Calculated properties

Fe2CoPt6Ni3 [C2/m] was studied in optB88-vdW, where its electronic DOS in a window of about ±0.4 eV centered on the Fermi energy equals 1.107 states/eV per atom, its spin polarization ratio near the Fermi energy equals -52.90 % and its max. atomic spin moment ms equals 3.151 Bohr magnetons. TaIr2Cu [I4/mmm] (biaxially strained by +0.8% in the (001) plane) was studied in GGA-PBEsol, where its min. optical phonon freq. at Γ (imag. as negative) equals 137.9 1/cm.